First-principles data

G0W0@r²SCAN gives Ag₂SiO₃ (silver metasilicate) (#19) an n-type Fermi surface complexity factor Nv*K* from G0W0 of 1, a G0W0 electron effective mass along the lightest direction of 0.41 mₑ, an electron effective mass m* from one-shot GW along the axis of largest mass of 0.57 mₑ, an assured n-type complexity factor calculated with G0W0 of 1 and an assured DOS mass md* for electrons from G₀W₀ of 0.48 mₑ.